First-principles data

BaNbSbO6 [Cm] by HISS -> mean atomic volume 15.6 Å^3/atom